First-principles data

PbCaTe2 in P4/mmm, no. 123 | GLLB-SC | average electron effective mass 0.16 m0
phenacite-type germanium nitride | HSE06@PBE | theoretical band gap 3.26 eV
anatase (titanium dioxide) | PBEsol | lattice parameter a 3.773 angstrom | c-axis length 9.565 angstrom | crystallographic density Dx 3.896 g/cm^3 | mean NN distance 1.930 angstrom | shortest center-to-vertex distance in the O coordination polyhedron 1.930 angstrom | maximum first-shell bond length around oxygen 1.985 angstrom [lab value: a = 3.793, c = 9.512 Å (anatase), density 3.895 g/cm³ (anatase, X-ray)]
Ga8In2As5Sb5 in Cm, no. 8, +2% biaxial strain in the (001) plane | HSE06 (remark: doubtful: the step to a band edge, which was taken from another method's bands, may not hold here) | theoretical band gap 0.00 eV